Computed values

elemental silicon (Si) (Fd3̄m, #227), interstitial O at the full screw dislocation core, Burgers vector 1/2⟨110⟩, line along ⟨110⟩, core structure: glide set, reconstructed with a double period, one defect per 15.4 Å of line by DFT-r2SCAN (remark: this method missed its lab check; the clean core has a lower form, which was corrected for) → binding energy to the dislocation (positive if they attract, charge 0) 1.35 eV